At the DFT (r2SCAN) level, ZrGeO$_4$ in I4$_1$/amd, no. 141 shows a highest lattice vibrational frequency of 939 cm^-1, an average phonon wavenumber of 403 cm^-1, a first-moment Debye temperature of 773 K, a widest gap in the phonon density of states of 153 cm^-1, an energy of zero-point lattice vibrations of 75.0 meV per atom and a mass-specific isochoric heat capacity at 298 K of 0.477 kJ/(kg K).